Computed values

La₃Li (Pm3̄m, #221) by PET-OMAD-S (machine-learned potential) (remark: doubtful: the cell and its end members may not have kept one structure) => mixing energy relative to La and Li in the Fm3̄m structure -0.659 meV/atom